Simulation summary

harmonic transition-state theory on optB88-vdW//rev-vdW-DF2 predicts that the reaction Ru(acac)2(CO)2* → Ru(CH3C(O)CHC(CH2)O)(acac)(CO)2* + H* on Ru(0001) precovered with 7.5 H per nm² (1.59 nm² cell, acac: acetylacetonate) (remark: the same calculation in rev-vdW-DF2 missed its lab check on clean surfaces' barriers; may be too fast, as any rise to the separated fragments isn't counted) has a log10 k_fwd (s⁻¹) at 200 °C of 12.0, a log10 k_fwd (s⁻¹) at 300 °C of 12.3 and a log10 k_fwd (s⁻¹) at 400 °C of 12.4. harmonic transition-state theory on RPBE//rev-vdW-DF2 gives the reaction Mo((CH3)3CN)2(N(CH3)2)2* + O* → Mo((CH3)3CN)2(CH3NCH2)(N(CH3)2)* + OH* on Mo(110) precovered with 9.1 O per nm² (surface cell area 1.75 nm²) (remark: the layer rearranges into a higher form than its reference, and a lower one may exist; may be too fast, as any rise to the separated fragments isn't counted) a log10 k_fwd (s⁻¹ per site, unit coverages) at 200 °C of -1.5, a log10 k_fwd (s⁻¹ per site, unit coverages) at 300 °C of 1.0 and a log10 k_fwd (s⁻¹ per site, unit coverages) at 400 °C of 2.8.